* Cd7S4Se3 (R3), P_S defect (site 1 of 2), 1 out of 8: DFT-r2SCAN lattice parameter a 10.41 Å, lattice constant c 9.640 Å, average distance from the impurity site to the 6 nearest atoms 2.717 Å, volume change per atom 0.125 %
* Sc5RhAg4 (P4/mmm), Hf_Sc defect (next to 8 Ag), 1 out of 20: DFT-r2SCAN lattice parameter a 3.339 Å, lattice constant c 17.23 Å, average distance from the impurity site to the 8 nearest atoms 2.898 Å, volume change per atom 0.015 %